Computed values

crystal; space group; case; functional; nearest-neighbor distance averaged over all atoms [Å]; average of the 12 shortest interatomic distances from the Pb site [Å]
NbO3Pb; No. 221; in the unit cell of BaNbO3; DFT-PBEsol; 2.205; 2.880